HfPtGe (Pnma) | r2SCAN meta-GGA | density 14.75 g/cm³ | energy above competing phases 112 meV/atom | cohesive energy 6.29 eV/atom | states at Fermi level 0.05 per eV per atom
Cu1 Ga1 Mg1 (P6₃/mmc, no. 194) | DFT (PBEsol) | density 5.62 g/cm³ | states at Fermi level 0.29 per eV per atom